With r2SCAN+rVV10, we obtain for Ba<sub>3</sub>Ge<sub>4</sub>Te (space group I4/mcm, No. 140) a formation energy from the elements of -0.98 eV atom⁻¹. Calculations on HfInB (space group P-3m1, No. 164) with r2SCAN+rVV10 yield a formation energy from the elements of -0.60 eV atom⁻¹. Calculations on CuNb<sub>29</sub>N<sub>50</sub> (space group Amm2, No. 38) (anion: N) with DFT-r2SCAN yield a ΔE<sub>hydrolysis</sub> (to NH<sub>3</sub>) of -1.10 eV per H₂O. Calculations on NaBi<sub>3</sub>O<sub>3</sub>SICl (space group P2<sub>1</sub>/m, No. 11) with r2SCAN+rVV10 yield a weighted surface energy of the Wulff shape of 0.27 J/m^2, a percentage of total facet area from the dominant form in the equilibrium morphology of 68 %, a Wulff shape flatness of 4.03, a degree of elongation of the equilibrium particle shape of 1.08, a particle sphericity from the Wulff construction of 0.66 and a formation energy at a particle size of 5 nm of -1.229 eV atom⁻¹. With r2SCAN+rVV10, we obtain for NdSiC<sub>6</sub> (space group P6/mmm, No. 191) a calculated density of 4.30 g/cm³, a formation energy with respect to competing phases of 25 meV per atom and an electronic density of states at the Fermi level N(E<sub>F</sub>) of 0.25 per eV per atom. With r2SCAN+rVV10, we obtain for Sc<sub>5</sub>Te<sub>7</sub> (space group P2<sub>1</sub>/m, No. 11) a volume per atom of 29.0 A^3/atom. With DFT-r2SCAN, we obtain for Mg5In2Ga4O8(PO4)4 (space group C2/m) a formation energy from the elements of -2.47 eV atom⁻¹. Calculations on TlNbO3 (space group Fd-3m) with DFT-PBEsol yield a compression modulus of 134 GPa. With DFT-HSE06, we obtain for SrZn<sub>7</sub>Ge<sub>8</sub>As<sub>16</sub> (space group P-4, No. 81) a magnetic moment per atom of 0.00 μB/atom. Calculations on the (221) surface of Mg29In2Te32 (space group P-42m) with r2SCAN+rVV10 (remark: may be polar) yield a γ<sub>surf</sub> of 0.57 J/m^2. Calculations on NbMoGe<sub>2</sub>Sb<sub>2</sub> (space group Pmma, No. 51) with DFT-r2SCAN yield a magnetic moment per atom of 0.00 μB/atom. With DFT-HSE06, we obtain for ScAsS<sub>3</sub> (space group Pnma, No. 62) a formation energy from the elements of -1.10 eV atom⁻¹. Calculations on Na<sub>2</sub>HgTe (space group Fm-3m, No. 225) with DFT-HSE06 yield a calculated energy band gap of 1.11 eV. Calculations on brucite magnesium hydroxide(0001) surface with r2SCAN+rVV10 yield a γ<sub>surf</sub> of 0.30 J/m^2. With DFT-HSE06, we obtain for CsNaGe2O5 (space group P21/c) a volume per atom of 17.3 A^3/atom. Calculations on Lu<sub>2</sub>TlB<sub>3</sub>(0001) surface (space group P-3m1, No. 164) with DFT-r2SCAN (remark: on the Lu side of (0001), next to Lu) yield a r2SCAN energy of H<sub>2</sub> fragments coadsorbed on neighboring sites of -2.14 eV.